Calculated properties

crystal	symmetry	system	theory	remark	principal ¹⁷O hyperfine value (smallest in size) [MHz]	principal ¹⁷O hyperfine value (middle in size) [MHz]	principal ¹⁷O hyperfine value (largest in size) [MHz]	core-polarization part of the isotropic ¹⁷O hyperfine coupling [MHz]
monoclinic HfO2	P21/c	interstitial N next to interstitial N, charge +1, spin 1/2, about C1 symmetry, nucleus: O with 1 N at 1.44 Å and 3 Hf at 2.13 to 2.33 Å, 2.17 Å from the atom with the most spin	hybrid DFT (HSE06)	this charge is never the stable one	5.77	10.1	-51.5	14.5
α-quartz silica	P3$_{2}$21	F–H defect pair ($\mathrm{F_{i}}$–$\mathrm{H_{i}}$), charge -1, spin 1/2, about C1 symmetry, nucleus: O with 2 Si at 1.60 to 1.62 Å, 2.57 Å from the atom with the most spin, the higher in isotropic coupling's size of 2 such	hybrid DFT (HSE06)	this charge is never the stable one	-3.54	-3.59	-11.1	1.67
HfZrO4	Pc	Al on Hf's site next to a vacancy of O, polar orthorhombic phase, Hf and Zr in alternate (001) planes, charge +2, spin 1/2, on the O site with 2 Hf and 2 Zr at a mean 2.19 Å, about C1 symmetry, nucleus: O with 1 Al at 1.96 Å, 1 Hf at 2.05 Å and 1 Zr at 2.19 Å, 2.39 Å from the atom with the most spin	hybrid DFT (HSE06)	-	-7.36	-8.00	-95.1	24.7
corundum (alumina)	-	C substitutional on O, charge 0, spin 1, about C2 symmetry, nucleus: O with 4 Al at 1.85 to 1.98 Å, 2.72 Å from the atom with the most spin, mean of 2 alike	hybrid DFT (HSE06)	-	-2.57	-2.70	-10.7	1.92
bixbyite indium oxide	Ia$\bar{3}$	Zn–H defect pair ($\mathrm{Zn_{In}}$–$\mathrm{H_{i}}$), charge +1, spin 1/2, on the In site with 6 O at a mean 2.19 Å, about C1 symmetry, nucleus: O with 4 In at 2.14 to 2.29 Å, 2.66 Å from the atom with the most spin	hybrid DFT (HSE06)	-	3.28	3.70	-44.3	13.7
anatase titanium dioxide	-	vacancy on the Ti sublattice, charge -3, spin 1/2, about C2v symmetry, nucleus: O with 2 Ti at 1.98 Å, with the most spin	hybrid DFT (HSE06)	this charge is never the stable one	81.9	83.8	-304	112
sinoite (disilicon dinitride oxide)	-	P–H defect pair ($\mathrm{P_{Si}}$–$\mathrm{H_{i}}$), charge -1, spin 1/2, about C1 symmetry, nucleus: O with 1 P at 1.63 Å and 1 Si at 1.64 Å, 1.63 Å from the atom with the most spin	hybrid DFT (HSE06)	this charge is never the stable one	1.04	3.44	-26.3	6.83